Computed values

tetragonal (P42/nmc) Hf$_{0.5}$Zr$_{0.5}$O$_2$ co-doped with Y on 6.25% and Ti on 3.12% of the cation sites, with compensating vacancies on 1.56% of the O sites, σ = 0, single SQS configuration, Zr$_{15}$Hf$_{14}$Y$_2$TiO$_{63}$; r2SCAN+rVV10; effective coordination of Y atoms 7.8; mean bond distance of Y to its bonded neighbours 2.315 Å; effective coordination of Hf atoms 6.9; mean bond distance of Hf to its bonded neighbours 2.148 Å; effective coordination of Zr atoms 6.6; mean bond distance of Zr to its bonded neighbours 2.149 Å
Y,Ta co-doped antipolar orthorhombic Pbca ZrO$_2$ with 6.25% Y and 6.25% Ta on the cation sites, Zr$_{28}$Y$_2$Ta$_2$O$_{64}$ SQS supercell, one configuration, matched to the polar phase's (001) plane at 0% biaxial strain, own lowest-energy orientation; r2SCAN+rVV10; effective coordination of Y atoms 6.9; mean bond distance of Y to its bonded neighbours 2.265 Å; effective coordination of Zr atoms 6.8; mean bond distance of Zr to its bonded neighbours 2.149 Å; effective coordination of Ta atoms 6.8; mean bond distance of Ta to its bonded neighbours 2.053 Å